{"compound": "ordered Sn₀.₅Ge₀.₅Se₂", "system": "ultrathin sheet, -1.2% in-plane biaxial strain", "method": "PBEsol", "ionization energy [eV]": 5.6}